Computed values

Within r²SCAN+rVV10, NH4ZrF5·H2O in P21/c is found to have a ratio of bulk modulus to shear modulus of 2.26, a P-wave velocity V_P of 4.25 km/s, a shear sound velocity of 2.24 km/s, an average sound speed v_avg of 2.51 km/s, a Debye temperature (Θ_D) of 356 K and a minimum lattice thermal conductivity of 1.1 W/mK.